Simulation summary

Within r2SCAN+U, BaSr2Mn2Si4O14 in C2 is found to have a m* of holes at 4° from the c-axis of 4.6 m_0.

Within r2SCAN+rVV10, Ge3As2P in C2/m is found to have an effective mass of holes at 4° to the a-axis of 0.15 m_0, a m*h,b of 0.72 m_0 and a hole eff. mass (4° from ab-plane normal) of 2.7 m_0.

Li2PtTeO6 in Pnn2 was studied in r²SCAN, where its m*h,b equals 1.6 m_0, its a-axis hole mass mh,a equals 4.8 m_0 and its hole eff. mass (c direction) equals 13 m_0.

Within r²SCAN, LaPO4 in I4_1/a is found to have an in-plane (ab) hole effective mass of 2.9 m_0 and a hole eff. mass (c direction) of 5.7 m_0.

Cs3RbK2H6 in C2/m was studied in r2SCAN+rVV10, where its hole effective mass at 25° from [10−1] equals 0.63 m_0, its m*h,b equals 1.2 m_0 and its hole effective mass at 17° from [101] equals 1.5 m_0.

Within r2SCAN+rVV10, NbOTe4Cl4 in P-1 is found to have an a-axis hole mass mh,a of 2.1 m_0, a hole effective mass at 5° from [01−1] of 10 m_0 and a hole effective mass at 10° from [1−1−1] of 17 m_0.

Within r2SCAN+U+rVV10, HgNiCl5 in C2/c is found to have a hole effective mass at 6° from [101] of 2.5 m_0, a m*h,b of 8.4 m_0 and a hole effective mass at 8° from [10−1] of 10 m_0.

Ba2P6O17 in P2_1/c was studied in r²SCAN, where its hole eff. mass (c direction) equals 12 m_0.

C18H14Cl2N2Zn in P-1 was studied in r2SCAN+rVV10, where its effective mass of holes at 13° to the a-axis equals 4.4 m_0 and its hole effective mass at 10° from [01−1] equals 17 m_0.

Within r2SCAN+rVV10, C10H8Cu2N8 in P2_1/c is found to have a m* of holes at 6° from the c-axis of 4.9 m_0, a m*h,b of 11 m_0 and a hole effective mass at 6° from the a* axis of 50 m_0.

Within r²SCAN, ferroelectric CsH2PO4 is found to have a m*h,b of 3.5 m_0 and an a-axis hole mass mh,a of 16 m_0.

CsZn5Cl11 in C2/m was studied in r2SCAN+rVV10, where its m*h,b equals 1.1 m_0, its hole effective mass at 3° from the a* axis equals 2.2 m_0 and its m* of holes at 3° from the c-axis equals 11 m_0.